Computed values

At the vdW-DF-C09 level, Bi substituting for Ta in lanthanum orthotantalate (space group #36) (site fraction 1/4) (remark: doubtful: it includes the strain energy of another functional's geometry) shows a substitution energy of 9.02 eV.
At the r²SCAN level, Ti substituting for Sc (8-fold site) in Sc3Zn2Ga (space group P-3m1) (1 in 18) shows a substitution energy of 0.62 eV.
At the HSE level, Cd substituting for In in AlGa4InP6 (space group #5) (site fraction 1/4) (remark: doubtful) shows a substitution energy of 1.54 eV.
At the HSE level, O substituting for F in SnFBr (space group #11) (site fraction 1/12) (remark: doubtful: it includes the strain energy of another functional's geometry) shows a substitution energy of 2.44 eV.
At the AM05 level, Sb substituting for Cu in wurtzite-stannite copper zinc silicon selenide (site fraction 1/8) (remark: doubtful: it includes the strain energy of another functional's geometry) shows a substitution energy of 2.34 eV.
At the SevenNet-0+D3(BJ) (machine-learned potential) level, Ca substituting for Sc in Ba2ScAgO4 (space group P4/mmm) (1 in 4) shows a substitution energy of 3.97 eV.
According to N12, Pt substituting for Pd (site 4 of 5) in CuPd14Mn (space group #123) (site fraction 1/28) (remark: doubtful: it includes the strain energy of another functional's geometry) has a substitution energy of -0.16 eV.
At the HSE level, S substituting for O in H4CrO2Cl2 (space group #12) (site fraction 1/6) (remark: not the ground state; doubtful: it includes the strain energy of another functional's geometry) shows a substitution energy of 3.35 eV.
According to SOGGA, Mo substituting for Ta in ScGe2TaO8 (space group #82) (site fraction 1/4) (remark: doubtful: it includes the strain energy of another functional's geometry) has a substitution energy of 4.16 eV.
According to GGA-PBEsol, La substituting for Ba in Ga3Au4Ba2Sb (space group #21) (site fraction 1/6) has a substitution energy of -0.21 eV.
At the GGA-PBEsol level, Ni substituting for Pt in PdPtFe5Mn (space group #38) (site fraction 1/4) shows a substitution energy of 0.37 eV.
According to r2SCAN+D3(BJ), As substituting for Mg (6-fold site) in Mg2TiO4 (space group P4122) (1 in 8) has a substitution energy of 6.61 eV.